Relaxed structures from a DFT study of the etch step (*Si)(*SiH)2Si(CH3) + HCl(g) → (*Si)(*SiH)SiCl(CH3) + *SiH2 (HCl breaking the Si-Si chain bond) on Si(110), with one H on each top Si atom

They can include metastable forms, forms that only their symmetry keeps from distorting, and reference structures, such as a clean host or a free molecule. Many lattices were held, and may come from another functional. Learned potentials proposed many of the starting structures, and made any amorphous part.

A slab (1 C, 1 Cl, 27 H and 60 Si atoms), relaxed in r2SCAN+rVV10 with the first 24 atoms held:
89
Lattice="11.531 0 0 0 10.8715 0 0 0 25" pbc="T T F"
H 0 0.874 6
H 3.844 0.874 6
H 7.687 0.874 6
H 1.922 3.203 6
H 5.766 3.203 6
H 9.609 3.203 6
H 0 6.309 6
H 3.844 6.309 6
H 7.687 6.309 6
H 1.922 8.639 6
H 5.766 8.639 6
H 9.609 8.639 6
Si 0 0 7.214
Si 3.844 0 7.214
Si 7.687 0 7.214
Si 1.922 4.077 7.214
Si 5.766 4.077 7.214
Si 9.609 4.077 7.214
Si 0 5.436 7.214
Si 3.844 5.436 7.214
Si 7.687 5.436 7.214
Si 1.922 9.513 7.214
Si 5.766 9.513 7.214
Si 9.609 9.513 7.214
Si 0 1.362 9.124
Si 3.845 1.36 9.127
Si 7.686 1.36 9.127
Si 1.923 2.716 9.126
Si 5.765 2.719 9.133
Si 9.608 2.716 9.126
Si -0.001 6.795 9.127
Si 3.845 6.795 9.124
Si 7.686 6.794 9.126
Si 1.923 8.153 9.126
Si 5.766 8.154 9.126
Si 9.607 8.154 9.127
Si -0.001 0.005 11.041
Si 3.845 0.006 11.048
Si 7.685 0.008 11.048
Si 1.924 4.071 11.045
Si 9.607 4.072 11.044
Si 0 5.425 11.037
Si 3.845 5.43 11.036
Si 7.686 5.431 11.04
Si 1.921 9.52 11.039
Si 5.766 9.52 11.039
Si 9.609 9.519 11.041
Si 5.766 4.07 11.063
Si 3.841 6.811 12.934
Si 7.69 6.801 12.945
Si 1.912 8.149 12.944
Si 9.616 8.146 12.945
Si -0.001 1.357 12.964
Si 3.849 1.361 12.974
Si 7.683 1.362 12.976
Si 1.923 2.714 12.966
Si 5.765 2.734 13.011
Si 9.608 2.717 12.967
Si 0 6.783 12.95
Si 5.769 8.158 12.95
Si 3.842 5.443 14.829
Si 1.923 4.094 14.866
Si 5.768 4.11 14.935
Si 9.601 4.095 14.868
Si 11.528 5.428 14.869
Si 7.688 5.453 14.859
Si 1.914 9.499 14.859
Si 5.767 9.509 14.87
Si 9.621 9.496 14.859
Si 3.834 10.835 14.864
Si 7.702 10.832 14.864
Si 0 10.851 14.866
H 3.787 6.346 16.031
H 0.001 0.844 16.085
H 3.798 0.806 16.096
H 7.746 0.8 16.098
H 1.941 3.232 16.087
H 9.594 3.224 16.084
H 0.003 6.305 16.079
H 7.717 6.334 16.067
H 1.912 8.626 16.072
H 5.768 8.626 16.076
H 9.621 8.624 16.073
H 6.554 2.444 16.627
C 5.743 3.173 16.569
H 4.795 2.648 16.707
H 5.864 3.888 17.388
H 4.847 6.566 17.493
Cl 5.521 6.612 18.589

A slab (1 C, 1 Cl, 27 H and 60 Si atoms), relaxed in r2SCAN+rVV10 with the first 24 atoms held:
89
Lattice="11.531 0 0 0 10.8715 0 0 0 25" pbc="T T F"
H 0 0.874 6
H 3.844 0.874 6
H 7.687 0.874 6
H 1.922 3.203 6
H 5.766 3.203 6
H 9.609 3.203 6
H 0 6.309 6
H 3.844 6.309 6
H 7.687 6.309 6
H 1.922 8.639 6
H 5.766 8.639 6
H 9.609 8.639 6
Si 0 0 7.214
Si 3.844 0 7.214
Si 7.687 0 7.214
Si 1.922 4.077 7.214
Si 5.766 4.077 7.214
Si 9.609 4.077 7.214
Si 0 5.436 7.214
Si 3.844 5.436 7.214
Si 7.687 5.436 7.214
Si 1.922 9.513 7.214
Si 5.766 9.513 7.214
Si 9.609 9.513 7.214
Si 3.855 1.358 9.132
Si 7.677 1.359 9.131
Si 11.524 1.368 9.115
Si 1.927 2.708 9.121
Si 9.599 2.714 9.118
Si 0.002 6.801 9.124
Si 3.852 6.792 9.12
Si 7.684 6.79 9.128
Si 1.932 8.156 9.125
Si 5.768 8.156 9.13
Si 9.602 8.153 9.125
Si 5.764 2.73 9.153
Si 11.52 0.001 11.017
Si 1.929 4.066 11.036
Si 9.603 4.066 11.034
Si 0.001 5.409 11.017
Si 3.857 5.412 11.021
Si 7.674 5.416 11.035
Si 9.595 9.518 11.038
Si 1.925 9.557 11.012
Si 3.866 0.033 11.077
Si 7.675 0.02 11.066
Si 5.772 4.043 11.125
Si 5.769 9.516 11.051
Si 3.809 6.873 12.847
Si 0.013 1.343 12.935
Si 1.945 2.687 12.942
Si 9.616 2.679 12.93
Si 11.524 6.773 12.916
Si 9.602 8.114 12.921
Si 1.872 8.186 12.9
Si 3.922 1.408 13.01
Si 7.658 1.378 12.999
Si 7.671 6.76 12.952
Si 5.775 8.164 12.979
Si 5.807 2.857 13.192
Si 9.649 4.032 14.826
Si 1.847 4.054 14.836
H 4.742 4.836 14.812
Si 11.503 5.426 14.837
Si 3.457 5.704 14.808
Si 1.912 9.504 14.83
Si 9.651 9.454 14.826
Si 0.001 10.846 14.835
Si 7.85 5.492 14.923
Si 5.779 9.516 14.906
Si 3.831 10.834 14.866
Si 7.753 10.799 14.856
Si 6.052 4.143 15.51
H 5.976 1.661 15.955
H 8.141 6.458 16.019
H 3.422 6.581 15.997
H 1.887 8.628 16.038
H 7.896 0.72 16.109
H 3.73 0.77 16.116
H 11.513 0.835 16.056
H 9.661 3.188 16.06
H 1.954 3.28 16.108
H 11.51 6.28 16.061
H 5.772 8.618 16.099
H 9.674 8.604 16.053
C 5.912 2.582 16.527
H 4.939 2.626 17.027
H 6.679 2.592 17.307
Cl 5.602 5.386 17.299

A slab (1 C, 1 Cl, 27 H and 60 Si atoms), relaxed in r2SCAN+rVV10 with the first 24 atoms held:
89
Lattice="11.531 0 0 0 10.8715 0 0 0 25" pbc="T T F"
H 0 0.874 6
H 3.844 0.874 6
H 7.687 0.874 6
H 1.922 3.203 6
H 5.766 3.203 6
H 9.609 3.203 6
H 0 6.309 6
H 3.844 6.309 6
H 7.687 6.309 6
H 1.922 8.639 6
H 5.766 8.639 6
H 9.609 8.639 6
Si 0 0 7.214
Si 3.844 0 7.214
Si 7.687 0 7.214
Si 1.922 4.077 7.214
Si 5.766 4.077 7.214
Si 9.609 4.077 7.214
Si 0 5.436 7.214
Si 3.844 5.436 7.214
Si 7.687 5.436 7.214
Si 1.922 9.513 7.214
Si 5.766 9.513 7.214
Si 9.609 9.513 7.214
Si 0 1.362 9.123
Si 3.845 1.361 9.126
Si 7.686 1.361 9.126
Si 1.923 2.716 9.125
Si 5.765 2.72 9.135
Si 9.608 2.716 9.125
Si 0.001 6.795 9.127
Si 3.845 6.794 9.125
Si 7.687 6.794 9.125
Si 1.923 8.153 9.126
Si 5.766 8.154 9.125
Si 9.609 8.153 9.126
Si 0 0.006 11.041
Si 3.845 0.007 11.048
Si 7.687 0.007 11.047
Si 1.924 4.071 11.044
Si 9.607 4.071 11.044
Si 0 5.425 11.037
Si 3.845 5.43 11.037
Si 7.686 5.43 11.038
Si 1.921 9.52 11.039
Si 5.766 9.522 11.037
Si 9.611 9.52 11.038
Si 5.765 4.069 11.066
Si 0 6.783 12.95
Si 3.839 6.802 12.94
Si 7.692 6.802 12.94
Si 1.914 8.147 12.943
Si 9.617 8.148 12.942
Si 5.765 8.151 12.941
Si 0 1.358 12.965
Si 3.848 1.363 12.973
Si 7.683 1.363 12.973
Si 1.922 2.717 12.968
Si 5.766 2.734 13.016
Si 9.609 2.718 12.968
Si 3.844 5.451 14.849
Si 7.686 5.452 14.849
Si 5.766 9.517 14.848
Si 1.928 4.098 14.867
Si 5.765 4.112 14.938
Si 9.602 4.099 14.867
Si 0 5.43 14.869
Si 1.911 9.495 14.859
Si 9.62 9.495 14.858
Si 3.827 10.835 14.862
Si 7.703 10.836 14.862
Si 0 10.851 14.867
H 0 0.842 16.087
H 3.801 0.801 16.097
H 7.727 0.802 16.098
H 1.94 3.23 16.085
H 9.59 3.229 16.084
H -0.001 6.311 16.076
H 3.806 6.34 16.051
H 7.723 6.341 16.053
H 1.913 8.622 16.072
H 5.767 8.634 16.06
H 9.618 8.623 16.072
C 5.771 3.193 16.584
H 4.896 2.549 16.69
H 6.668 2.582 16.699
H 5.754 3.936 17.388
H 5.743 7.307 17.439
Cl 5.738 6.701 18.572

A slab (1 C, 1 Cl, 27 H and 60 Si atoms), relaxed in r2SCAN+rVV10 with the first 24 atoms held:
89
Lattice="11.531 0 0 0 10.8715 0 0 0 25" pbc="T T F"
H 0 0.874 6
H 3.844 0.874 6
H 7.687 0.874 6
H 1.922 3.203 6
H 5.766 3.203 6
H 9.609 3.203 6
H 0 6.309 6
H 3.844 6.309 6
H 7.687 6.309 6
H 1.922 8.639 6
H 5.766 8.639 6
H 9.609 8.639 6
Si 0 0 7.214
Si 3.844 0 7.214
Si 7.687 0 7.214
Si 1.922 4.077 7.214
Si 5.766 4.077 7.214
Si 9.609 4.077 7.214
Si 0 5.436 7.214
Si 3.844 5.436 7.214
Si 7.687 5.436 7.214
Si 1.922 9.513 7.214
Si 5.766 9.513 7.214
Si 9.609 9.513 7.214
Si 0 1.362 9.123
Si 3.846 1.361 9.126
Si 7.687 1.36 9.127
Si 1.923 2.716 9.125
Si 5.766 2.72 9.134
Si 9.608 2.716 9.125
Si 0.001 6.795 9.126
Si 3.846 6.795 9.124
Si 7.687 6.794 9.125
Si 1.923 8.153 9.126
Si 5.767 8.154 9.126
Si 9.609 8.153 9.126
Si 0.001 0.006 11.041
Si 3.847 0.007 11.047
Si 7.688 0.007 11.048
Si 1.924 4.072 11.044
Si 9.608 4.072 11.043
Si 0 5.426 11.037
Si 3.846 5.43 11.035
Si 7.687 5.431 11.038
Si 1.922 9.521 11.038
Si 5.768 9.521 11.038
Si 9.612 9.52 11.038
Si 5.767 4.07 11.065
Si 0 6.785 12.95
Si 3.842 6.809 12.932
Si 7.692 6.802 12.942
Si 1.914 8.15 12.944
Si 9.617 8.148 12.944
Si 5.769 8.156 12.946
Si 0 1.358 12.965
Si 3.849 1.362 12.973
Si 7.685 1.361 12.976
Si 1.924 2.716 12.967
Si 5.767 2.732 13.012
Si 9.609 2.717 12.968
Si 3.849 5.444 14.829
Si 1.928 4.098 14.867
Si 5.774 4.108 14.935
Si 9.604 4.098 14.867
Si 0 5.431 14.869
Si 7.69 5.454 14.853
Si 1.913 9.499 14.859
Si 5.765 9.509 14.864
Si 9.618 9.496 14.861
Si 3.832 10.836 14.862
Si 7.7 10.834 14.865
Si -0.001 10.851 14.868
H 3.802 6.352 16.028
H 0 0.844 16.087
H 3.8 0.805 16.095
H 7.729 0.801 16.099
H 1.947 3.233 16.086
H 9.596 3.228 16.084
H 0.002 6.311 16.077
H 7.715 6.335 16.061
H 1.917 8.624 16.071
H 5.764 8.625 16.069
H 9.617 8.623 16.073
C 5.766 3.196 16.584
H 4.877 2.571 16.697
H 6.65 2.564 16.695
H 5.771 3.938 17.388
H 4.918 6.734 17.463
Cl 5.496 6.679 18.611

A slab (1 C, 1 Cl, 27 H and 60 Si atoms), relaxed in r2SCAN+rVV10 with the first 24 atoms held:
89
Lattice="11.531 0 0 0 10.8715 0 0 0 25" pbc="T T F"
H 0 0.874 6
H 3.844 0.874 6
H 7.687 0.874 6
H 1.922 3.203 6
H 5.766 3.203 6
H 9.609 3.203 6
H 0 6.309 6
H 3.844 6.309 6
H 7.687 6.309 6
H 1.922 8.639 6
H 5.766 8.639 6
H 9.609 8.639 6
Si 0 0 7.214
Si 3.844 0 7.214
Si 7.687 0 7.214
Si 1.922 4.077 7.214
Si 5.766 4.077 7.214
Si 9.609 4.077 7.214
Si 0 5.436 7.214
Si 3.844 5.436 7.214
Si 7.687 5.436 7.214
Si 1.922 9.513 7.214
Si 5.766 9.513 7.214
Si 9.609 9.513 7.214
Si 0.02 1.378 9.106
Si 3.854 1.366 9.13
Si 7.672 1.369 9.124
Si 1.937 2.725 9.119
Si 9.609 2.699 9.11
Si 3.848 6.779 9.141
Si 7.673 6.784 9.12
Si 11.526 6.794 9.115
Si 1.925 8.142 9.119
Si 5.76 8.154 9.124
Si 9.598 8.155 9.123
Si 5.766 2.74 9.183
Si 0.027 0.032 11.018
Si 3.832 0.011 11.049
Si 9.599 4.046 11.022
Si 7.69 5.408 11.023
Si 11.519 5.397 11
Si 1.93 9.509 11.024
Si 5.751 9.526 11.031
Si 9.619 9.607 10.972
Si 7.659 0.039 11.054
Si 1.925 4.054 11.054
Si 3.85 5.404 11.064
Si 5.758 4.043 11.196
Si 11.516 6.827 12.839
Si 7.812 6.916 12.791
Si 1.944 8.083 12.89
Si 5.81 8.114 12.896
Si 9.681 8.273 12.852
Si 3.795 1.292 13.032
Si 7.652 1.352 13.024
Si 11.509 1.357 12.962
Si 1.896 2.712 12.995
Si 9.578 2.713 12.961
Si 3.891 6.744 12.98
Si 5.697 2.668 13.201
H 6.496 5.062 14.459
Si 7.832 5.67 14.715
Si 1.788 4.183 14.831
Si 9.592 4.153 14.809
Si 11.453 5.543 14.76
Si 1.86 9.376 14.808
Si 5.805 9.404 14.827
Si 9.633 9.506 14.847
Si 3.815 10.619 14.826
Si 0.023 10.833 14.85
Si 3.774 5.435 14.949
Si 7.686 10.801 14.891
Si 5.204 3.614 15.405
H 7.758 6.535 15.92
H 11.454 6.411 15.976
H 1.813 8.504 16.02
H 5.808 8.514 16.028
H 9.66 8.565 16.006
H 0.091 0.812 16.078
H 7.656 0.773 16.123
H 1.57 3.388 16.072
H 9.63 3.355 16.066
H 3.7 6.34 16.136
H 3.769 0.364 16.165
H 3.221 2.258 16.3
C 4.163 2.659 16.653
Cl 6.79 3.809 16.793
H 4.755 1.867 17.112
H 3.948 3.404 17.43

A slab (1 C, 1 Cl, 27 H and 60 Si atoms), relaxed in r2SCAN+rVV10 with the first 24 atoms held:
89
Lattice="11.531 0 0 0 10.8715 0 0 0 25" pbc="T T F"
H 0 0.874 6
H 3.844 0.874 6
H 7.687 0.874 6
H 1.922 3.203 6
H 5.766 3.203 6
H 9.609 3.203 6
H 0 6.309 6
H 3.844 6.309 6
H 7.687 6.309 6
H 1.922 8.639 6
H 5.766 8.639 6
H 9.609 8.639 6
Si 0 0 7.214
Si 3.844 0 7.214
Si 7.687 0 7.214
Si 1.922 4.077 7.214
Si 5.766 4.077 7.214
Si 9.609 4.077 7.214
Si 0 5.436 7.214
Si 3.844 5.436 7.214
Si 7.687 5.436 7.214
Si 1.922 9.513 7.214
Si 5.766 9.513 7.214
Si 9.609 9.513 7.214
Si 3.86 1.37 9.124
Si 7.678 1.367 9.13
Si 11.51 1.376 9.108
Si 1.922 2.699 9.111
Si 9.594 2.724 9.12
Si 0.005 6.795 9.116
Si 3.858 6.785 9.119
Si 7.682 6.779 9.141
Si 9.606 8.143 9.119
Si 1.933 8.154 9.124
Si 5.772 8.155 9.124
Si 5.765 2.741 9.184
Si 7.699 0.013 11.05
Si 11.505 0.032 11.019
Si 1.93 4.045 11.023
Si 0.011 5.399 11.002
Si 3.839 5.408 11.022
Si 5.781 9.527 11.03
Si 9.601 9.51 11.025
Si 1.914 9.607 10.974
Si 3.873 0.037 11.053
Si 9.606 4.055 11.054
Si 7.68 5.404 11.064
Si 5.771 4.044 11.195
Si 0.015 6.828 12.841
Si 3.719 6.916 12.79
Si 5.721 8.113 12.894
Si 9.588 8.085 12.891
Si 1.851 8.274 12.855
Si 7.733 1.295 13.032
Si 0.021 1.357 12.963
Si 3.879 1.351 13.024
Si 1.952 2.712 12.961
Si 9.635 2.712 12.994
Si 7.641 6.744 12.98
Si 5.83 2.671 13.204
H 5.038 5.072 14.47
Si 3.698 5.674 14.717
Si 1.94 4.152 14.808
Si 9.743 4.182 14.831
Si 0.078 5.541 14.761
Si 5.727 9.402 14.826
Si 9.669 9.379 14.809
Si 1.899 9.508 14.85
Si 7.713 10.621 14.824
Si 7.757 5.435 14.949
Si 3.846 10.801 14.891
Si 11.508 10.835 14.852
Si 6.322 3.619 15.408
H 3.76 6.544 15.919
H 0.074 6.406 15.98
H 5.728 8.513 16.026
H 9.714 8.507 16.021
H 1.872 8.565 16.007
H 3.879 0.776 16.123
H 11.44 0.815 16.079
H 1.904 3.355 16.066
H 9.959 3.385 16.071
H 7.83 6.342 16.135
H 7.752 0.363 16.165
H 8.301 2.252 16.291
C 7.365 2.662 16.652
Cl 4.745 3.827 16.806
H 6.773 1.875 17.119
H 7.595 3.409 17.423

A slab (1 C, 1 Cl, 27 H and 60 Si atoms), relaxed in r2SCAN+rVV10 with the first 24 atoms held:
89
Lattice="11.531 0 0 0 10.8715 0 0 0 25" pbc="T T F"
H 0 0.874 6
H 3.844 0.874 6
H 7.687 0.874 6
H 1.922 3.203 6
H 5.766 3.203 6
H 9.609 3.203 6
H 0 6.31 6
H 3.844 6.31 6
H 7.687 6.31 6
H 1.922 8.639 6
H 5.766 8.639 6
H 9.609 8.639 6
Si 0 0 7.214
Si 3.844 0 7.214
Si 7.687 0 7.214
Si 1.922 4.077 7.214
Si 5.766 4.077 7.214
Si 9.609 4.077 7.214
Si 0 5.436 7.214
Si 3.844 5.436 7.214
Si 7.687 5.436 7.214
Si 1.922 9.513 7.214
Si 5.766 9.513 7.214
Si 9.609 9.513 7.214
Si 3.86 1.37 9.124
Si 7.677 1.368 9.13
Si 11.51 1.376 9.108
Si 1.922 2.7 9.112
Si 9.594 2.724 9.121
Si 0.005 6.795 9.116
Si 3.858 6.785 9.12
Si 7.682 6.779 9.142
Si 9.606 8.142 9.12
Si 1.933 8.155 9.124
Si 5.772 8.155 9.124
Si 5.765 2.742 9.185
Si 7.699 0.011 11.048
Si 11.504 0.031 11.019
Si 1.929 4.046 11.023
Si 0.01 5.4 11.003
Si 3.838 5.409 11.024
Si 5.78 9.527 11.03
Si 9.6 9.509 11.026
Si 1.913 9.607 10.974
Si 3.872 0.038 11.054
Si 9.605 4.055 11.054
Si 7.68 5.404 11.065
Si 5.77 4.044 11.196
Si 0.013 6.83 12.842
Si 3.718 6.916 12.794
Si 5.72 8.113 12.895
Si 9.585 8.087 12.894
Si 1.85 8.275 12.857
Si 7.732 1.293 13.029
Si 0.02 1.356 12.963
Si 3.877 1.351 13.025
Si 1.95 2.712 12.962
Si 9.633 2.711 12.994
Si 7.639 6.743 12.982
Si 5.831 2.669 13.204
H 5.029 5.054 14.461
Si 3.696 5.668 14.717
Si 1.933 4.152 14.809
Si 9.739 4.181 14.83
Si 0.073 5.543 14.761
Si 5.726 9.403 14.826
Si 9.667 9.382 14.813
Si 7.711 10.625 14.825
Si 1.898 9.508 14.851
Si 3.845 10.801 14.892
Si 11.507 10.836 14.854
Si 7.752 5.433 14.95
Si 6.323 3.611 15.411
H 3.774 6.531 15.924
H 0.068 6.406 15.98
H 5.728 8.515 16.028
H 9.711 8.509 16.025
H 1.873 8.564 16.008
H 3.879 0.775 16.124
H 11.44 0.818 16.08
H 1.895 3.355 16.066
H 9.96 3.385 16.069
H 7.827 6.339 16.137
H 7.743 0.375 16.162
H 8.308 2.261 16.311
C 7.369 2.668 16.665
Cl 4.734 3.802 16.797
H 6.781 1.882 17.139
H 7.592 3.426 17.427
